Simulation summary

According to r²SCAN, the (010) surface of Sc3GaN4 (C2/m) (7.8 Å film) has an electron affinity χ of 2.67 eV.
According to DFT-LDA, the (001) face of W-Pd compound WPd$_4$ (I4/m, No. 87) (9.6 Å thick) has a vacuum work function of 5.30 eV.
According to DFT-LDA, a two-dimensional (2D) nanosheet of gold niobium sulfide AuNbS$_3$ (P2$_1$/m, No. 11) (N = 2 layers) has an E$_{vac}$ − E$_{VBM}$ of 5.75 eV.
At the rVV10 level, MgSb2F8 (C2/m) shows an atomic volume of 14.4 Å³/atom.
According to r²SCAN, the terbium copper antimonide TbCuSb$_2$ (P4/nmm, No. 129) has a ΔH$_f$ of -0.74 eV/atom.
At the r²SCAN+SOC level, platinum-site palladium (site 1 of 3) in barium platinum gallium antimonide Ba$_2$Pt$_4$Ga$_3$Sb (C222, No. 21) (1 out of 12) (remark: doubtful: it includes the strain energy of another functional's geometry) shows a substitution energy E$_{sub}$ of 0.09 eV.
At the GGA-PBEsol level, Y$_3$LuZn$_4$P$_4$O$_4$ (Pm, No. 6) shows a ΔH$_f$ of -1.92 eV/atom.
At the GGA-PBEsol level, the Y$_5$SiSe$_4$ (100) surface (I4/m, No. 87) (18.1 Å thick) shows a surface energy per unit area of 1.00 J m-2.
According to HSE, neutral titanium on the gallium site in Ti-Ga compound Ti$_2$Ga (I4/mmm, No. 139) (27-atom simulation cell, Ga-rich chemical potentials) (remark: doubtful: it includes the strain energy of another functional's geometry) has a formation enthalpy of 1.89 eV.
At the PBEsol+DMFT level, a neutral vacant cobalt site in Fe-Co compound Fe$_3$Co (Cmmm, No. 65) (32-site supercell) shows a long-time d-shell moment in the paramagnet (maximum over sites) of 2.251 μB and a largest instantaneous d-shell magnetic moment of 2.606 μB.
According to r²SCAN, the (10-11) surface of Hf2CN4 (P-3m1) (11.3 Å film) has an electron affinity χ of 2.69 eV.
According to PET-MAD-S 1.6+D3(BJ) (machine-learned potential), magnesium molybdate (C2/c, No. 15) has a bulk elastic modulus of 57 GPa.